Calculated properties

- amorphous InGaZnO4, O atom (bonded to 3 In; 3.03 Å from the defect) at an O vacancy holding one H (charge -1; as H on metal; the missing O was bonded to 3 In and 1 Ga; nearest metals In at 2.1 Å, In at 2.3 Å, Ga at 2.4 Å, In at 2.6 Å and Ga at 3.7 Å): r2SCAN (remark: such values missed their lab check; a learned potential made the glass; metals trap two of the electrons, and in HSE06 such forms are almost never as stable as charge +1) NQCC C_Q for ¹⁷O 4.38 MHz, quadrupole asymmetry parameter η 0.60
- gas-phase reaction SbMe2(OEt) → SbMe2 + OEt: ωB97M-V//PBE0-D3(BJ) (remark: not checked against measurements) BDE at 298 K 285.8 kJ/mol, reaction free energy at 298 K and 1 bar 232 kJ/mol, reaction free energy at 500 K and 1 bar 193 kJ/mol, reaction free energy at 700 K and 1 bar 155 kJ/mol
- the reaction BOC(CH3)(CHC(CH3)(O))* → acac* + B* on Ir(211), acac: acetylacetonate: r2SCAN+rVV10//rev-vdW-DF2 (remark: not checked against measurements) reaction energy with each species adsorbed separately 0.06 eV
- Rb–Rh pair (neutral atoms, isolated), lowest-lying state found, measured from the free-atom dissociation limit: scalar-relativistic LDA (remark: not checked against measurements) potential energy of interaction with the atoms 0.7 Å apart 808.8 eV, potential energy of interaction with the atoms 0.8 Å apart 496.4 eV, potential energy of interaction with the atoms 0.9 Å apart 302.2 eV, potential energy of interaction with the atoms 1 Å apart 183.4 eV, potential energy of interaction with the atoms 1.1 Å apart 112.2 eV, potential energy of interaction with the atoms 1.2 Å apart 69.00 eV
- gaseous SiMe3(OEt)⁺, doublet, cation of: ethoxytrimethylsilane: ωB97X-D3(BJ) highest methyl ligand spin population (Hirshfeld) 0.63, Hirshfeld spin on the OEt group 0.15
- methyl-terminated amorphous SiO$_{2}$ with residual OH (2.8 Si-CH$_{3}$ and 1.4 OH per nm²), a model of SiOCH, H2 adsorbed on a full inhibitor layer of HCOOH (bound by HCOOH + OH* → CHO2* + H2O; 1.4 per nm²), 1.45 nm² surface unit cell, gas-phase pressure of 10 Pa: transition-state theory on r2SCAN+rVV10 (remark: this method missed its lab check on layers' densities and losses; one patch of a glass that a learned potential made; the slab may have a lower form) log10 of the equilibrium fractional coverage by the intact molecule at 250 °C, ignoring reactions -7.1
- amorphous Al2O3 with 7.2 OH per nm², MoO2Cl2 adsorbed on a full inhibitor layer of tris(dimethylamino)(methyl)silane (bound by SiMe(NMe2)3 + H* → SiC5H15N2* + C2H7N; 1.8 per nm²), 1.11 nm² cell: optB88-vdW//r2SCAN+rVV10 (remark: not checked against measurements; one patch of a glass that a learned potential made; the slab has a lower form) ΔE$_{ads}$ for the molecularly adsorbed state (negative = stable) -1.28 eV
- AlN(0001), with OH on three in four of the top Al atoms and H2O on the rest, surface O atom (bonded to H and Al, and to Hf of the adsorbate; donating an H bond to Cl; 0.1 Å below the adsorbate-free surface's top heavy atom; one of 3 alike) beside intact adsorbed HfCl4, coverage 1.00 per nm²: r2SCAN+rVV10 (remark: the slab has an unscreened polarization field; the surface is metastable, as it has a lower form; at best metastable, as a reacted form is lower; a bond of the surface opens) O–H bond length 0.98 Å, O–Al bond length 1.77 Å, oxygen–hafnium bond distance to the adsorbate 2.21 Å, d(H···Cl) of the donated H-bond 2.10 Å
- layered hexagonal AlN doped with 8.33 cat% B, held flat, in-plane cell vectors of the wurtzite phase's (0001) plane scaled by -2% biaxial strain, one special quasi-random Al$_{44}$B$_{4}$N$_{48}$ cell: r2SCAN (remark: not checked against measurements) a-axis lattice parameter 3.003 Å, c 4.854 Å
- amorphous mixed oxide of indium, gallium and zinc in the atomic proportions 2:1:1, In atom (neighbours O at 2.05, 2.12, 2.19 and 2.24 Å; H at 1.89 and 1.94 Å; nearest metal Zn at 2.96 Å; 1.83 Å from the defect) at an O vacancy holding two H (charge +1; as two H on metals; the missing O was bonded to 1 In, 1 Ga and 2 Zn; nearest metals In at 1.8 Å, Zn at 2.2 Å, Zn at 2.2 Å, Ga at 2.3 Å and Zn at 3.5 Å): r2SCAN (remark: a learned potential made the glass; the structure isn't a minimum in HSE06; this form is never the stable one in HSE06) local s spin magnetization inside the PAW sphere -0.013 electrons, atomic p spin population (PAW sphere) -0.007 electrons, n$_{d}$↑ − n$_{d}$↓ in the atom's PAW sphere 0.023 electrons
- Σ3 (112)[1-10] symmetric tilt grain boundary in rock-salt MgO: HSE06 (remark: from thin grains and few k-points, so it can be tenths of an eV off) calculated bandgap 5.07 eV, highest occupied eigenvalue relative to the bulk VBM 0.21 eV, lowest unoccupied level with respect to the bulk conduction band bottom -1.25 eV
- vacancy–substitutional complex V_S–Ti_W in a freestanding 2H-WS$_{2}$ sheet: HSE06 (remark: not checked against measurements) E$_{bind}$ for neutral defects (positive = bound) 0.26 eV
- acetic acid adsorbed on Ge(100)-(2×1), with one H on each dimer atom, molecularly adsorbed at 0.78 per nm²: ωB97M-V//r2SCAN+rVV10 (remark: not checked against measurements) adsorption energy, defined as E(adsorbate/surface) − E(surface) − E(free adsorbate) -0.44 eV
- Br-atom loss on electron ionization of gaseous MoClBr$_{3}$ (products: MoClBr$_{2}$⁺ + Br + 2 e⁻): B2GP-PLYP-D3(BJ)//ωB97X-D3(BJ) (remark: not checked against measurements) thermodynamic threshold (T = 0 K) 11.61 eV
- nickel self-interstitial diffusion along a symmetrical Σ5 (310)/[001] tilt boundary in CsCl-structured NiAl: r2SCAN (remark: not checked against measurements) defect formation energy at the boundary minus that of the same defect in bulk NiAl -3.70 eV
- formation of surface-bound Al(CH$_{3}$)$_{2}$ and acac fragments from Al(acac)(CH$_{3}$)$_{2}$ adsorbed on the Al/Sc-terminated (111) facet of Al$_{3}$Sc, acac: acetylacetonate: optB88-vdW//rev-vdW-DF2 (remark: the same calculation in rev-vdW-DF2 missed its lab check; an earlier saddle may be higher) activation energy from the adsorbed reactant 0.38 eV, saddle-point energy with respect to the gaseous reactant -1.26 eV
- amorphous Si3N4 with 4.3 NH2 and 4.3 NH per nm², reaction NH2* + FC6H4NH2 → C6H5FN* + NH3, 1.16 nm² cell, gas at 10 Pa: transition-state theory on r2SCAN+rVV10 (remark: not checked against measurements; its edge-sharing tetrahedra may be unusually reactive; one patch of a glass that a learned potential made; the slab has a lower form; with estimated vibrations) −k$_{B}$ d ln k$_{des}$/d(1/T) of the gaseous product at 250 °C 0.50 eV, lg(A/s⁻¹), desorption of the gaseous product, T = 250 °C 16.2, log10 k in s⁻¹ for the product desorption step at 250 °C 11.4
- an isolated pair of neutral Kr and Cd atoms, lowest electronic state found, relative to the separate atoms: scalar-relativistic Hartree-Fock (remark: not checked against measurements) potential energy of interaction with the atoms 0.3 Å apart 10359.1 eV, potential energy of interaction with the atoms 0.35 Å apart 7034.7 eV, potential energy of interaction with the atoms 0.4 Å apart 4995.3 eV, potential energy of interaction with the atoms 0.45 Å apart 3514.0 eV, potential energy of interaction with the atoms 0.5 Å apart 2535.8 eV, potential energy of interaction with the atoms 0.6 Å apart 1436.6 eV
- pristine Ru(0001), H2O adsorbed on a full inhibitor layer of ethanethiol (bound by EtSH → C2H5S* + ½ H2; 6.3 per nm²), 1.57 nm² surface unit cell, gas-phase pressure of 10 Pa: transition-state theory on r2SCAN+rVV10 (remark: this method missed its lab check on layers' densities and losses) log10 of the equilibrium fractional coverage by the intact molecule at 250 °C, ignoring reactions -9.9
- vapor-phase conversion of TiI4 and Al(CH3)3 into Ti(CH3)I3 and Al(CH3)2I by exchange of ligands: transition-state theory with Eckart tunneling on ωB97M-V//ωB97X-D3(BJ) (remark: not checked against measurements; one step's saddle wasn't found in DFT; overstated, as the saddle lies below the reactants) log₁₀ reaction probability per collision (100 °C, high-pressure limit) -5.7, log₁₀ reaction probability per collision (200 °C, high-pressure limit) -5.5, log₁₀ reaction probability per collision (300 °C, high-pressure limit) -5.4, log₁₀ reaction probability per collision (400 °C, high-pressure limit) -5.3
- rutile-structured TiO$_{2}$ with Ti-site Hf substitution (1 in 8 f.u.), -2% biaxially strained (001) layer, C2/m symmetry, axes in the ideal rutile setting, a ≤ b: PBEsol (remark: the same calculation in PBEsol on the r2SCAN+rVV10 structure missed its lab check) high-frequency dielectric constant along a 6.94, ε^∞_bb 6.94, electronic (ion-clamped) permittivity along c 8.05
- electron-induced loss of a singly charged fluorine cation from gas-phase CoF(OH) leaving neutral Co(OH) and 2 free electrons: r2SCAN-D4//ωB97X-D3(BJ) (remark: not checked against measurements) thermodynamic threshold (T = 0 K) 22.94 eV
- gaseous SiH2Et2: PBE0-D3(BJ) dipole moment 0.83 D, energy of the highest-lying occupied molecular orbital -8.05 eV, calculated H-L gap 7.86 eV, zero-point vibrational energy 388.2 kJ/mol, S°_298 361 J/(mol K), harmonic vibrational frequency of the most intense IR band 2182 cm^-1
- TiSi (titanium monosilicide) [Pnma, #62], O trapped at a vacancy of Si: r2SCAN+rVV10 on rescaled r2SCAN geometries (remark: not checked against measurements) base-10 logarithm of the number of vacancies per host atom needed to bind half of the oxygen atoms at 100 °C -45.0, base-10 logarithm of the number of vacancies per host atom needed to bind half of the oxygen atoms at 400 °C -25.1, base-10 logarithm of the number of vacancies per host atom needed to bind half of the oxygen atoms at 800 °C -15.8
- gas-phase ion-pair formation e⁻ + Si(SiMe3)Cl3 → SiCl3⁻ + SiMe3⁺ + e⁻: B2GP-PLYP-D3(BJ)//ωB97X-D3(BJ) (remark: not checked against measurements) thermodynamic threshold (T = 0 K) 6.89 eV
- an O vacancy with added H near the interface of amorphous HfO2 on amorphous InGa3Zn2O8, 2.0 Å into the amorphous HfO2 from interface 1: r2SCAN (remark: one site in one model; includes a wider rearrangement of the stack; a lower structure may be missing; the passivant doesn't stay bonded at the defect; not checked against measurements) ΔE of the passivation reaction with H$_{2}$ molecules as reference, E$_{F}$ = midgap of a-InGa$_{3}$Zn$_{2}$O$_{8}$ (ΔE < 0 exothermic) -2.31 eV
- Σ33 symmetric tilt boundary with boundary plane (225) and tilt axis [1$\bar{1}$0] in CsCl-structured IrAl: PBEsol (remark: not checked against measurements) grain boundary energy 1.322 J/m²
- gas-phase dissociative ionization e⁻ + ZrCl2(NEtMe) → ZrCl2⁺ + NEtMe + 2 e⁻: r2SCAN-D4//ωB97X-D3(BJ) (remark: not checked against measurements) thermodynamic threshold (T = 0 K) 11.15 eV
- thermal ALD of Mo on Mo(110) using Mo(PhMe)2 followed by N$_{2}$O, doses: 10 Pa for 2 s then 100 Pa for 10 s, with 5 s purges: a mean-field microkinetic model on r2SCAN+rVV10//rev-vdW-DF2 (worse than guessing on published processes) (remark: this model missed its lab check; depends on steps whose barriers are unknown; the model has no sink for the precursor's carbon, so any that stays limits growth; saturation is unsure, as dense layers rebuild the surface) lower limit of the ALD temperature window (scanned from 50 to 400 °C) 400 °C
- amorphous phase of Al$_{2}$SiO$_{5}$, reaction Si-O + H2O → Si-OH + H-O of one molecule with one Si-O bond, scission of a representative 1.61 Å bond, with 4 O around the attacked silicon and 2 Si subtending 144° at the leaving oxygen: transition-state theory on r2SCAN+rVV10 (remark: not checked against measurements; a learned potential made the glass; other bonds change too; the highest of 2 saddles; includes the molecule's move from another atom, where it may react more easily; a higher saddle may lie on the way; no tunnelling or back reaction) log10 of the pre-exponential factor in s⁻¹ at 25 °C, including the zero-point contribution 14.9, log10 of the pre-exponential factor in s⁻¹ at 400 °C, including the zero-point contribution 13.9, log10 of the pre-exponential factor in s⁻¹ at 900 °C, including the zero-point contribution 13.6
- the gas-phase dissociative ionization e⁻ + GaEtCl → GaEt + Cl⁺ + 2 e⁻: PBE0-D3(BJ)//ωB97X-D3(BJ) (remark: not checked against measurements) thermodynamic threshold (T = 0 K) 16.09 eV
- amorphous In-Ga-Zn oxide (In:Ga:Zn = 1:3:2), Ga atom (neighbours O at 1.82, 1.84 and 1.89 Å; nearest metal Ga at 2.88 Å; 1.65 Å from the defect) with the most spin in its sphere at an O vacancy (charge +1; the missing O was bonded to 1 In and 3 Ga; nearest metals Ga at 1.6 Å, Ga at 1.8 Å, Ga at 2.3 Å, In at 2.4 Å and Ga at 3.2 Å): HSE06 on r2SCAN geometries (remark: not checked against measurements; a learned potential made the glass; this method's Ga and In couplings were 30 to 70% too small in two measured radicals; the isotropic part lacks core polarization; this form is never the stable one in HSE06) a$_{iso}$ for ⁶⁹Ga 679 MHz, ⁶⁹Ga principal hyperfine coupling (smallest in magnitude) 625 MHz, principal ⁶⁹Ga HFCC (middle in magnitude) 633 MHz, ⁶⁹Ga HFC tensor principal value of greatest magnitude 778 MHz